Calculated properties

| Formula | Symmetry | Case | Functional | Remark | Result |
|---|---|---|---|---|---|
| Fe3Al2Si3 | P-1 | Cu substituting for Al (13-fold site), 1 in 8 | DFT (PBEsol) | doubtful: the moment doesn't fit the electron count, so bands are partly filled on this k-mesh | calculated ε(lowest unoccupied) − ε(highest occupied) 0.000 eV |
| Ge2Si | I41/amd | neutral Ge vacancy, 30-atom cell | GFN1-xTB (tight binding) | - | calculated ε(lowest unoccupied) − ε(highest occupied) 0.000 eV |
| In6SnP4As2Sb | C2 | mid pair | BEEF-vdW | - | calculated ε(lowest unoccupied) − ε(highest occupied) 0.000 eV |
| In6N5As | P3m1 | neutral In vacancy (site 3 of 6), 36-atom cell | DFT (r2SCAN) | doubtful: the moment doesn't fit the electron count, so bands are partly filled on this k-mesh | calculated ε(lowest unoccupied) − ε(highest occupied) 0.000 eV |
| stannite Cu2HgSnTe4 | - | substitutional Na on the Hg site (Na(Hg)), substitution level 1/4 | WC | - | calculated ε(lowest unoccupied) − ε(highest occupied) 0.000 eV |
| In2Ga5Sb7 | Cm | substitutional Si on the Sb site (Si(Sb)) (site 3 of 7), substitution level 1/21 | DFT (PBEsol) | - | calculated ε(lowest unoccupied) − ε(highest occupied) 0.000 eV |
| Ti2Si5C7 | R3m | N substituting for C (site 6 of 7), 14.3% N | DFT (LDA) | - | calculated ε(lowest unoccupied) − ε(highest occupied) 0.000 eV |
| ordered Sr2NBr0.5I0.5 | R-3m | substitutional C on the N site (C(N)), substitution level 1/8 | HSEsol | - | calculated ε(lowest unoccupied) − ε(highest occupied) 1.289 eV; net μ_spin per cell 1 μB |